First-principles data

When SrLaMnFeO6 (Cm) is calculated with r²SCAN+U, the formation energy is -2.72 eV/atom.
We ran r²SCAN+U on orthorhombic CuH4Na2O4 (Pna2_1, #33) and found that its formation energy is -1.29 eV/atom.
When tetragonal La3PtTe2 (I4/mmm, #139) is calculated with r²SCAN+rVV10, the formation energy is -1.57 eV/atom.
When Ac3CuGa2O9 (P-3m1) is calculated with r2SCAN meta-GGA, the formation energy is -2.71 eV/atom.
We ran r2SCAN meta-GGA on orthorhombic Ca3MgO4 (Pmmm, #47) and found that its formation energy is -3.07 eV/atom.
When NaCoScCl6 (P-31c) is calculated with r²SCAN+U, the formation energy is -1.90 eV/atom.
We ran r2SCAN meta-GGA on hexagonal Pd2ScZn3 (P6/mmm, #191) and found that its formation energy is -0.59 eV/atom.
When PbS (P63/mmc) is calculated with r²SCAN+rVV10, the formation energy is -0.52 eV/atom. As measured, PbS (galena, Fm-3m) has a formation enthalpy of -98.3 kJ/mol, or -0.509 eV/atom (298.15 K).